Calculated properties

Compound	Symmetry	System	Functional	Result
In7RhGeO8	F-43m, #216	electron carriers	HSE06+SOC	Seebeck coefficient at 600 K (doping 1e+18 per cm³) -383 μV/K; Seebeck coefficient at 600 K (doping 1e+19 per cm³) -196 μV/K; Seebeck coefficient at 600 K (doping 1e+20 per cm³) -64 μV/K
Se2S	P1, #1	electron carriers	HSE06+SOC	Seebeck coefficient at 600 K (doping 1e+18 per cm³) -566 μV/K; Seebeck coefficient at 600 K (doping 1e+19 per cm³) -369 μV/K; Seebeck coefficient at 600 K (doping 1e+20 per cm³) -183 μV/K; Seebeck coefficient at 600 K (doping 1e+21 per cm³) -58 μV/K